compound & symmetry & case & functional & magnetic-ion character at the poorer band edge in DMFT, set to 0 if gapless or if a wide band determines the gap [%] \\
\hline
tetragonal O$_{3}$PbV & P4mm, #99 & double counting: following, kelvin: 1200 & PBEsol+DMFT at 1200 K & 81 \\
orthorhombic Fe$_{3}$GaRh$_{2}$ & Immm, #71 & double counting: fixed, kelvin: 600 & r2SCAN+DMFT at 600 K with a fixed double counting & 0.00 \\
orthorhombic MnSiTa & Pnma, #62 & double counting: fixed, kelvin: 600 & r2SCAN+DMFT at 600 K with a fixed double counting & 0.00 \\
cubic Co$_{7}$Si$_{4}$Ti$_{4}$ & P$\bar{4}$3m, #215 & double counting: fixed, kelvin: 600 & r2SCAN+DMFT at 600 K with a fixed double counting & 0.00 \\
cubic B$_{3}$Co$_{10}$Ge & Fm$\bar{3}$m, #225 & double counting: fixed, kelvin: 600 & r2SCAN+DMFT at 600 K with a fixed double counting & 0.00 \\